DFT results

HSE06 on r2SCAN geometries gives an In atom (bonded to 5 O; 3.57 Å from the defect) at an O vacancy holding one H (charge +1; as H on metal; the missing O was bonded to 2 In and 2 Zn; nearest metals In at 2.2 Å, Zn at 2.3 Å, Zn at 3.2 Å, In at 3.3 Å and Ga at 3.5 Å) in InGaZnO4 in a low-density amorphous state at 5.24 g/cm³ (remark: such values missed their lab check, which had only other elements; a learned potential made the glass; includes a lasting rearrangement of the glass; the sign means little, as η is near 1) a quadrupole coupling C_Q of ¹¹⁵In of 250 MHz.